Crystal & Space group & Theory & Remark & Directionally averaged hole effective mass (harmonic mean) [m0] \\
\hline
Sn$_{2}$SiGe$_{3}$N$_{8}$ & Pm & revPBE & doubtful & 5.155 \\
CsKPb$_{2}$Br$_{6}$ & Amm2 & PBE+D3(BJ) & - & 0.286 \\